DFT results

r2SCAN run on ordered Ca2Ge0.5Si0.5 (Pmc21), (010) face finished: ΔE_ads(NH2) at the r²SCAN level = -1.08 eV